DFT results

iron monoantimonide (Cmcm) by DFT (PBEsol) -> lattice constant a 3.965 Å, lattice constant b 6.816 Å, lattice constant c 4.974 Å
InGaAlSb<sub>3</sub> (P3m1), (11-20)-oriented surface, 8.9 Å thick by DFT (PBEsol) -> surface energy 0.50 J/m²
Sr<sub>2</sub>PtAgAs<sub>2</sub> (P-6m2), silver-site gold, substitution level 1/4 by DFT (PBEsol) -> lattice constant a 4.339 Å, lattice constant c 8.742 Å, mean distance from the doped site to its 3 nearest neighbours 2.515 Å, change in volume per atom 0.037 %
wurtzite AlN (P63mc), (10-10) surface, 10.8 Å film by SevenNet-0+D3(BJ) (machine-learned potential) -> surface energy 2.55 J/m²
Mg<sub>4</sub>AlSb (R-3m) by DFT (PBEsol) -> volume 25.0 Å³ per atom
PdNi (R-3m), palladium-site indium, doped with 6.25% indium by DFT (PBE) -> density of states within about 0.4 eV of the Fermi level 1.384 states/eV per atom, spin polarisation near the Fermi level -59.31 %, largest spin moment on one atom 0.818 μB
Sc3In2N5 (R-3m), C substituting for N (site 1 of 3), 6.67% C by DFT (PBEsol) -> lattice constant a 3.244 Å, lattice constant c 38.95 Å, mean distance from the doped site to its 6 nearest neighbours 2.274 Å, change in volume per atom 0.749 %
ScLa<sub>2</sub>AlO<sub>6</sub> (R-3) by r2SCAN meta-GGA (remark: doubtful) -> electron effective mass 2.39 electron masses
wurtzite indium arsenide by PBEsol+D3 -> formation energy -0.21 eV per atom; vs expt.: InAs (F-43m): formation enthalpy = -58.6 kJ/mol (298 K)
Mg2SnSiP4 (I-4) by DFT (PBE) -> electron effective mass 0.51 electron masses
CaN2 (I4/mmm) by DFT-LDA -> density of states within about 0.4 eV of the Fermi level 0.449 states/eV per atom
ordered SnS<sub>0.5</sub>Se<sub>1.5</sub> (Cm) by PBE+D3(BJ) (remark: doubtful) -> electron effective mass 0.29 electron masses